{"formula": "one additional O atom incorporated in an amorphous Ru50Zr50 matrix", "case": "mean value for the set of cells", "xc": "r2SCAN meta-GGA", "remark": "not checked against measurements; a most stable site has a host atom moved to another place, and a lower one may have been missed; a learned potential made the glass", "zero-point correction to the solution energy at the most stable site (from triplet O2 gas) [eV]": 0.02, "ZPE correction to ED [eV]": -0.01}
{"formula": "one additional F atom incorporated in an amorphous Ru72B28 matrix", "case": "mean value for the set of cells", "xc": "r2SCAN meta-GGA", "remark": "not checked against measurements; a most stable site has a host atom moved to another place, and a lower one may have been missed; a site's energy may be too low, if the glass itself settled; a learned potential made the glass", "zero-point vibrational energy correction to the dissolution energy at the most favourable site, with respect to F2 gas [eV]": 0.02, "ZPE correction to ED [eV]": 0.00}